Computed values

crystal & space group & method & bulk modulus B_0 [GPa] \\
\hline
CsSiB3O7 & Pna21 & DFT-r2SCAN & 31 \\